| Formula | Symmetry | Case | Theory | Remark | Result |
|---|---|---|---|---|---|
| Hf6Bi2P | P-62m | on the lattice of Ti6Bi2P | DFT-r2SCAN | - | electronic DOS in a window of about ±0.2 eV centered on the Fermi energy 0.566 states/eV per atom |
| In₄NPAs₂ | P3m1 | at 4 gigapascals | DFT-HSE06 | - | electronic DOS in a window of about ±0.2 eV centered on the Fermi energy 0.046 states/eV per atom |
| HfTi2Te6 | P-31m | +2.4% biaxial strain in the (0001) plane, other dimensions held | TM | doubtful: the average over energy may be far from the value at the Fermi level itself, and can even change the other way | electronic DOS in a window of about ±0.2 eV centered on the Fermi energy 0.463 states/eV per atom |
| TaCu₅ | C2/m | - | DFT-PBEsol | - | electronic DOS in a window of about ±0.2 eV centered on the Fermi energy 0.385 states/eV per atom; G_Hill 53.71 GPa; VRH-averaged elastic modulus E 146.2 GPa; ν_VRH 0.361; longitudinal acoustic velocity (polycrystalline average) 4.730 km s⁻¹; polycrystalline transverse sound velocity 2.206 km s⁻¹ |
| Y3Ir | Cmcm | - | DFT-PBEsol | - | electronic DOS in a window of about ±0.2 eV centered on the Fermi energy 1.184 states/eV per atom |
| B2 CoGa | - | uniaxial strain ε = +3.6% along [001] | DFT-r2SCAN | doubtful: the average over energy may be far from the value at the Fermi level itself, and can even change the other way | electronic DOS in a window of about ±0.2 eV centered on the Fermi energy 0.529 states/eV per atom |
| HfPtSe2Te2 | P3m1 | on the lattice of TiPtSe2Te2 | TM | - | electronic DOS in a window of about ±0.2 eV centered on the Fermi energy 0.189 states/eV per atom |
| VNiSi | P6₃/mmc | - | DFT-PBEsol | - | electronic DOS in a window of about ±0.2 eV centered on the Fermi energy 0.945 states/eV per atom; G_Hill 96.30 GPa; VRH-averaged elastic modulus E 252.0 GPa; energy difference ΔE with respect to the Pnma phase 85.19 meV per atom; ν_VRH 0.309; longitudinal acoustic velocity (polycrystalline average) 7.310 km s⁻¹ |
| V₈Ni | I4/mmm | - | OFR2 | - | electronic DOS in a window of about ±0.2 eV centered on the Fermi energy 1.032 states/eV per atom |
| TiPdGe | P6̄2m | +2% strain along [11̄00], no Poisson relaxation | MS-B86bl | - | electronic DOS in a window of about ±0.2 eV centered on the Fermi energy 0.466 states/eV per atom |
| FeCu₃Ni₃ | R3m | - | BEEF-vdW | - | electronic DOS in a window of about ±0.2 eV centered on the Fermi energy 0.902 states/eV per atom; spin polarization near the Fermi level -58.86 %; largest single-site spin moment (m_max) 2.492 μB |
| Au₂Ga₂C₃ | R3m | in the Au₂Al₂C₃ lattice | DFT-r2SCAN | - | electronic DOS in a window of about ±0.2 eV centered on the Fermi energy 0.349 states/eV per atom |
| Pt₃RhCo₆ | P3m1 | - | mTASK | - | electronic DOS in a window of about ±0.2 eV centered on the Fermi energy 0.712 states/eV per atom; spin polarization near the Fermi level -55.61 %; largest single-site spin moment (m_max) 2.169 μB |
| GeSiC | Ima2 | at 3 gigapascals | r2SCAN+D3(BJ) | - | electronic DOS in a window of about ±0.2 eV centered on the Fermi energy 0.338 states/eV per atom |
| CrMn₂Ni | Fm3̄m | - | DFT (LDA) | doubtful | electronic DOS in a window of about ±0.2 eV centered on the Fermi energy 1.198 states/eV per atom; average electron speed at the Fermi level 1.831 10⁵ m/s; spin polarization near the Fermi level -57.10 %; largest single-site spin moment (m_max) 1.944 μB |
| LaEuAg₂Cu₂Ge₄ | C222 | - | DFT-r2SCAN | - | electronic DOS in a window of about ±0.2 eV centered on the Fermi energy 0.584 states/eV per atom; spin polarization near the Fermi level 53.30 %; G_Hill 47.43 GPa; VRH-averaged elastic modulus E 120.5 GPa; largest single-site spin moment (m_max) 6.822 μB; ν_VRH 0.270 |